DFT results

r²SCAN + Landauer transport run on O at the Σ27 (115)[1-10] symmetric tilt grain boundary in fcc Cu, interstitial site, solute coverage 1.0 atoms/nm² (remark: this method missed its lab check on pure metals' clean boundaries; may depend on the cell's size; may not be converged; the boundary changed form in its last relaxation) finished: specific resistance added to the clean boundary's = 0.113 fΩ m², specific resistance = 0.235 fΩ m², mean electron reflection probability = 21.0 %, Landauer conductance per area = 0.8930 ×10¹⁵ S/m²
HSE06 run on amorphous gallium zinc oxide (5:1 Ga:Zn) with one O replaced by F, O site, d(Ga–O) = 1.87, 1.93, 1.95 Å in the defect-free cell (remark: a learned potential made the glass; not checked against measurements; one site in one model; includes a lasting rearrangement of the glass) finished: reaction energy of filling the O vacancy (negative if favourable) (from ½F2, charge 0 when empty and +1 when filled, Fermi level at the conduction band minimum) = -4.21 eV, reaction energy of filling the O vacancy (negative if favourable) (from ½F2, charge +2 when empty and +1 when filled, Fermi level at the conduction band minimum) = -4.99 eV
DD-PBE0 on HSE06 geometries run on 4H-SiC [P63mc], Ti in an interstitial position, 4H polytype, charge +1, spin 3/2, about C3v symmetry, nucleus: Ti with 6 C at 2.12 to 2.34 Å and 6 Si at 2.22 to 2.47 Å, part of the defect and with the most spin (remark: transition-metal guests' couplings missed their lab check; much of the isotropic part may be the PAW potential's error; the orbital term is left out, and may be large) finished: isotropic ⁴⁷Ti hyperfine coupling a = 16.4 MHz
r2SCAN run on monoclinic ScAl7N8 [Cm], Mg in an interstitial position, chemically ordered alloy (remark: a lower state may be missing) finished: unpaired electrons (charge +2) = 0.0, unpaired electrons (charge +1) = 1